{"compound": "AlS", "space_group": "P63mc", "system": "on the lattice of GaS", "method": "HSE06", "calculated band gap [eV]": 1.97}
{"compound": "WO₂ (tungsten dioxide)", "space_group": "No. 141", "method": "AM05", "electronic density of states near the Fermi level (within about 0.2 eV) [states/eV per atom]": 0.286}
{"compound": "W₂MoS₅Se", "system": "2D slab, uniaxially strained by +1% along a shortest lattice vector", "method": "HSE06@PBE", "calculated direct gap Eg,dir [eV]": 2.233}
{"compound": "Co₂OS", "space_group": "No. 187", "system": "at a pressure of 5 GPa", "method": "PBEsol", "remark": "without LO-TO splitting", "ω_max(Γ) [cm^-1]": 445}